First-principles data

Q: What does r2SCAN meta-GGA give for Mn2IrTe [P4/nmm]?
A: The D(E_F) is 0.63 per eV per atom.